1. AgBiOSe (space group P4/nmm), (101) face, 3.7 Å film: r²SCAN surface formation energy 0.5 J m-2
2. Rh3Cu (space group I4/mmm), neutral Cu-on-Rh antisite defect (CuRh) (site 1 of 2), 32-atom cell: r²SCAN avg. 1NN radial relaxation around the defect (+ outward, − inward) -0.012 angstrom, maximum atomic displacement in the host lattice 0.025 angstrom
3. UCuBi2 (space group P4/nmm): GGA-PBEsol (remark: not the ground state) density of states within about 0.2 eV of the Fermi energy 2.155 states/eV per atom, spin polarization near the Fermi level 85.84 %, largest on-site spin moment 2.205 Bohr magnetons
4. Y2Ir4GeSi3 (space group P-4m2), neutral Ir vacancy (site 1 of 3), 30-atom cell, from the pure elements: r²SCAN energy of formation 2.5 eV
5. Hg2Zn3Se4Te (space group R3m), (010) surface, 4.2 Å film: GGA-PBEsol electron affinity (EA) 3.9 eV
6. WPtNi (space group I4mm), (110) face, 3.8 Å film: r²SCAN density of states within about 0.2 eV of the Fermi energy 0.991 states/eV per atom
7. KNa2P (space group Pmmn), (010) face, 9.6 Å film: HSE12 (remark: doubtful: it includes the strain energy of another functional's geometry) surface formation energy 0.3 J m-2
8. BaPdP (space group I41md), (110) surface, 12.4 Å film: HSE calculated band gap Eg 0.0 eV
9. La3AgO6 (space group P2/m), (110) surface, 6.4 Å film: r²SCAN electron affinity (EA) 4.0 eV
10. VMoN (space group P4/nmm), (100) surface, 4.3 Å film: r²SCAN density of states within about 0.2 eV of the Fermi energy 0.852 states/eV per atom
11. ZrTi2O6 (space group C2), neutral O monovacancy (VO) (site 3 of 3), 36-atom cell, from the pure elements: r²SCAN (remark: doubtful: it includes the strain energy of another functional's geometry) energy of formation 6.3 eV
12. AgCdGaTe3 (space group Cm), (010) face, 4.4 Å film: rMS-RPBEl calculated direct band gap 1.914 eV